First-principles data

formula  system  method  remark  quadrupole coupling C_Q of ¹⁷O [MHz]  field-gradient asymmetry η
InGaZnO₄ (amorphous, quench rate = 270 K/ps)  O atom (neighbours Ga at 1.88 Å (which has 5 O), In at 2.15 Å (5 O), Ga at 2.15 Å (5 O); 2.63 Å from the defect) at an O vacancy holding one H (charge +1; as H on metal; the missing O was bonded to 1 In, 1 Ga and 2 Zn; nearest metals Ga at 1.9 Å, In at 2.2 Å, Zn at 2.3 Å, Zn at 2.5 Å and Zn at 3.6 Å)  r²SCAN  such values missed their lab check; a learned potential made the glass; includes a lasting rearrangement of the glass  5.03  0.41